PET-OMat-S (machine-learned potential) gives Mn6O (P-31m, No. 162) (remark: doubtful: it relaxed to a cell whose proportions differ from the given one's by over 8%) a Hill-averaged shear modulus GH of 32.94 GPa, an E_Hill of 82.78 GPa, a C11 of 104.8 GPa, a C12 of 48.87 GPa, a C13 of 18.12 GPa and a C33 of 130.1 GPa. r2SCAN meta-GGA predicts that MgZn6S6Se (R3m, No. 160) (+1% (0001) biaxial strain) has a volume of 21 Å³/atom. MACE-MPA-0 (machine-learned potential) predicts that GdSc2ZnN (P4/mmm, No. 123) (at p = 10 GPa) has a volume of 17 Å³/atom. rigid-ion Morse (force field) gives BaSrZr2O6 (Amm2, No. 38) (-1% (100) biaxial strain) (remark: doubtful) a strain energy of 4.109 meV atom⁻¹ and an average in-plane normal stress (+ tensile, − compressive) of -4.645 GPa.